Calculated properties

stannite Cu$_{2}$HgGeTe$_{4}$ by HSE06 with spin-orbit coupling where it matters, over all directions => effective mass of electrons 0.17 m0